DFT results

Task: estimate the LDA result for a 5-layer stack of WS2 in AbA CaC BcB CaC AcA stacking (sites labeled bottom to top, uppercase for anions and lowercase for cations) (remark: not checked against measurements; the LDA lacks long-range dispersion).
Answer: areal binding energy per interlayer interface 12.24 meV Å⁻²

Q: What does optB86b-vdW give for an R-type MoS$_2$ homobilayer switching from AbA BcB to AbA CaC stacking by interlayer sliding (under -1% biaxial strain, stacking listed bottom to top, anions in uppercase) (remark: not checked against measurements; sensitive to the choice of valence shells)?
A: The interlayer binding energy is 25.15 meV Å⁻², the interlayer sliding barrier is 14.78 meV per unit cell, the sliding energy barrier per unit area is 1.743 meV Å⁻² and the maximum lateral force per unit area during interlayer sliding is 489 MPa.

Q: What does LDA give for a bilayer of α-In2Se3-type Ga2S3 (fourfold side down) on α-In2Se3-type Ga2S3 (fourfold side up) sliding from AcBbA BaAcB to AcBbA CbBaC stacking (sites labeled bottom to top, uppercase for anions and lowercase for cations) (remark: not checked against measurements; the LDA lacks long-range dispersion)?
A: The interlayer binding energy (in AcBbA CbBaC stacking) is 8.46 meV/Å².

Task: estimate the optB86b-vdW result for a parallel bilayer of SnS2 sliding from AbC AbC to AbC BcA stacking (sites labeled bottom to top, uppercase for anions and lowercase for cations) (remark: not checked against measurements; sensitive to the choice of valence shells).
Answer: interlayer binding energy (in AbC AbC stacking) 20.09 meV/Å², sliding barrier (out of AbC AbC stacking) 25.20 meV per unit cell, sliding barrier per area (out of AbC AbC stacking) 2.161 meV/Å², sliding barrier (out of AbC BcA stacking) 10.19 meV per unit cell and peak interlayer shear stress (out of AbC AbC stacking) 455 MPa